DFT results

| formula | space group | case | theory | remark | electron affinity [eV] |
|---|---|---|---|---|---|
| Y2CI2 | #166 | freestanding sheet, 1 layer thick | DFT (LDA) | - | 4.90 |
| ordered AlP0.5As0.5 | #31 | (100) face, t_film = 5.9 Å | PBEsol+D3(BJ) | - | 4.37 |
| SnSeS | - | freestanding sheet | HSE06@PBE | - | 5.08 |
| Ag2CuSnSe4 | #82 | (100) face, t_film = 11.7 Å | hybrid DFT (HSE06) | - | 5.29 |
| BiGaSe3 | #11 | (001) face, t_film = 20.0 Å | DFT (r2SCAN) | - | 3.78 |
| In5AlAs6 | P31m | (10-10) surface, 12.7 Å film | r2SCAN+D3(BJ) | - | 3.95 |
| BeCdSe2 | #26 | (010) face, t_film = 13.9 Å | HSE12s | - | 3.27 |
| SrS3 | Aea2 | (100) surface, 13.5 Å film | MS-B86bl | doubtful: this method may have relaxed the cell to another structure than the given one | 3.13 |